Simulation summary

Ibam SiSe2(110) on Fd-3m Ge(100) by r²SCAN+rVV10 with HSE06 band edges -> valence band offset Ev(SiSe2) − Ev(Ge) -2.31 eV, conduction band offset Ec(SiSe2) − Ec(Ge) -0.327 eV
orthorhombic RuSb2(110) on a hexagonal MoTe2(0001) substrate by r²SCAN+rVV10 with HSE06 band edges -> valence band offset Ev(RuSb2) − Ev(MoTe2) 0.131 eV, conduction band offset Ec(RuSb2) − Ec(MoTe2) -0.556 eV
rhombohedral RhF3(01-12) on a rhombohedral LaAlO3(0001) substrate by r²SCAN+rVV10 with HSE06 band edges -> valence band offset Ev(RhF3) − Ev(LaAlO3) -0.468 eV, conduction band offset Ec(RhF3) − Ec(LaAlO3) -2.51 eV
cubic InAs(111)A on a hexagonal BaAl2O4(0001) substrate by r²SCAN+rVV10 with HSE06 band edges -> valence band offset Ev(InAs) − Ev(BaAl2O4) 3.68 eV, conduction band offset Ec(InAs) − Ec(BaAl2O4) -1.66 eV
trigonal BaMg2P2(10-11) on an orthorhombic SiSe2(010) substrate by r²SCAN+rVV10 with HSE06 band edges -> valence band offset Ev(BaMg2P2) − Ev(SiSe2) 2.21 eV, conduction band offset Ec(BaMg2P2) − Ec(SiSe2) 1.31 eV
I-42d AgAlS2(101) on I4/mmm La2O2Te(103), fit 2 by r²SCAN+rVV10 with HSE06 band edges -> valence band offset Ev(AgAlS2) − Ev(La2O2Te) -1.38 eV, conduction band offset Ec(AgAlS2) − Ec(La2O2Te) -0.810 eV
cubic ZnSe(110) on a tetragonal AgInS2(110) substrate by r²SCAN+rVV10 with HSE06 band edges -> valence band offset Ev(ZnSe) − Ev(AgInS2) 0.0814 eV, conduction band offset Ec(ZnSe) − Ec(AgInS2) 0.969 eV
P4/nmm SnO(001) on F-43m CdS(100) by r²SCAN+rVV10 with HSE06 band edges -> valence band offset Ev(SnO) − Ev(CdS) 1.01 eV, conduction band offset Ec(SnO) − Ec(CdS) -0.858 eV
cubic Bi4Si3O12(110) on a cubic AlAs(110) substrate by r²SCAN+rVV10 with HSE06 band edges -> valence band offset Ev(Bi4Si3O12) − Ev(AlAs) -2.00 eV, conduction band offset Ec(Bi4Si3O12) − Ec(AlAs) 0.855 eV
P2/c NiWO4(120) on R-3c Al2O3(01-12), fit 2 by r²SCAN+rVV10 with HSE06 band edges -> valence band offset Ev(NiWO4) − Ev(Al2O3) 1.27 eV, conduction band offset Ec(NiWO4) − Ec(Al2O3) -3.04 eV
tetragonal PbClF(001) on a cubic InP(100) substrate by r²SCAN+rVV10 with HSE06 band edges -> valence band offset Ev(PbClF) − Ev(InP) -2.72 eV, conduction band offset Ec(PbClF) − Ec(InP) 0.188 eV
cubic AlAs(100) on a tetragonal MgF2(100) substrate by r²SCAN+rVV10 with HSE06 band edges -> valence band offset Ev(AlAs) − Ev(MgF2) 6.18 eV, conduction band offset Ec(AlAs) − Ec(MgF2) -1.47 eV
cubic SrMnO3(111) on a hexagonal MoS2(0001) substrate by r²SCAN+rVV10 with HSE06 band edges -> valence band offset Ev(SrMnO3) − Ev(MoS2) -0.413 eV, conduction band offset Ec(SrMnO3) − Ec(MoS2) 0.0913 eV
tetragonal GeO2(101) on an orthorhombic In4Te3(100) substrate by r²SCAN+rVV10 with HSE06 band edges -> valence band offset Ev(GeO2) − Ev(In4Te3) -3.08 eV, conduction band offset Ec(GeO2) − Ec(In4Te3) 0.201 eV
tetragonal Cu2ZnGeSe4(001) on a hexagonal WSe2(0001) substrate by r²SCAN+rVV10 with HSE06 band edges -> valence band offset Ev(Cu2ZnGeSe4) − Ev(WSe2) 0.350 eV, conduction band offset Ec(Cu2ZnGeSe4) − Ec(WSe2) -0.270 eV
C2/c SrGa4O7(100) on C2/c SrAl4O7(100) by r²SCAN+rVV10 with HSE06 band edges -> valence band offset Ev(SrGa4O7) − Ev(SrAl4O7) -0.0437 eV, conduction band offset Ec(SrGa4O7) − Ec(SrAl4O7) -1.26 eV
orthorhombic GeS(100) on an orthorhombic Cs2P3(111) substrate by r²SCAN+rVV10 with HSE06 band edges -> valence band offset Ev(GeS) − Ev(Cs2P3) -0.881 eV, conduction band offset Ec(GeS) − Ec(Cs2P3) -0.581 eV
P-62m CaP(10-10) on Amm2 BaTiO3(010) by r²SCAN+rVV10 with HSE06 band edges -> valence band offset Ev(CaP) − Ev(BaTiO3) 2.43 eV, conduction band offset Ec(CaP) − Ec(BaTiO3) -0.0627 eV
rhombohedral Al4C3(0001) on a rhombohedral MgPSe3(0001) substrate by r²SCAN+rVV10 with HSE06 band edges -> valence band offset Ev(Al4C3) − Ev(MgPSe3) 2.26 eV, conduction band offset Ec(Al4C3) − Ec(MgPSe3) 1.40 eV
orthorhombic MoO3(100) on a cubic BaZrO3(100) substrate by r²SCAN+rVV10 with HSE06 band edges -> valence band offset Ev(MoO3) − Ev(BaZrO3) -1.55 eV, conduction band offset Ec(MoO3) − Ec(BaZrO3) -3.02 eV
orthorhombic RbO(001) on a cubic ZnTe(100) substrate, fit 2 by r²SCAN+rVV10 with HSE06 band edges -> valence band offset Ev(RbO) − Ev(ZnTe) 1.15 eV, conduction band offset Ec(RbO) − Ec(ZnTe) 2.61 eV
hexagonal YCuO2(11-22) on a cubic BaZrO3(100) substrate by r²SCAN+rVV10 with HSE06 band edges -> valence band offset Ev(YCuO2) − Ev(BaZrO3) 0.580 eV, conduction band offset Ec(YCuO2) − Ec(BaZrO3) -0.171 eV
cubic ZnSe(100) on a tetragonal Sr3Ti2O7(001) substrate by r²SCAN+rVV10 with HSE06 band edges -> valence band offset Ev(ZnSe) − Ev(Sr3Ti2O7) 1.52 eV, conduction band offset Ec(ZnSe) − Ec(Sr3Ti2O7) 0.412 eV
C2/c GdNbO4(22-1) on Immm CsO(010), fit 3 by r²SCAN+rVV10 with HSE06 band edges (remark: 4f levels left out) -> valence band offset Ev(GdNbO4) − Ev(CsO) -1.99 eV, conduction band offset Ec(GdNbO4) − Ec(CsO) -0.0330 eV